First-principles data

Q: What does r²SCAN ΔSCF on r²SCAN+rVV10 geometries give for a surface N atom (bonded to 2 H and Si, and to Fe of the adsorbate; donating an H bond to N; level with the adsorbate-free surface's top heavy atom) beside the adsorbed product of the step Fe(CO)5 → Fe(CO)4* + CO on Si3N4(0001) (β phase, NH2: 6.0 nm⁻², NH: 6.0 nm⁻²) (coverage 0.67 per nm²) (remark: its lab check passed, but had no case like this; the product may have lower forms)?
A: The initial-state part of the N 1s shift (relative to the substrate's own line) is 1.81 eV.

Task: estimate the PBEsol ΔSCF on HSE06 geometries result for an N atom (bonded to 1 Si at 1.77 Å and 3 Ga at 1.98 to 2.04 Å; bonded to the added Si; 1.4 Å into the GaN from the interface at the Ga face (0001) of GaN) at a Ga dangling bond (backed by three N) with Si in place of the Ga (charge +1; spin moment 1 μB; 0.8 Å into the GaN from the interface at the Ga face (0001) of GaN) in a stack of SiO2 on the polar faces of GaN (remark: atoms' shifts narrowly missed their lab check; one small model of the interface).
Answer: initial-state part of the N 1s shift (relative to the mean line inside the GaN without the defect) 0.51 eV and final-state (screening) part of the N 1s shift (relative to the mean line inside the GaN without the defect) 0.07 eV